Calculated properties

With PBEsol, we obtain for RbZnSbCl₆ [P312] an electron effective mass m* of 1.15 m_0.

With Stillinger-Weber (force field), we obtain for ordered Hg₀.₅Zn₀.₅Se [Cm] (at 1 gigapascals) (remark: without LO-TO splitting) a top zone-centre optical mode of 323 cm^-1.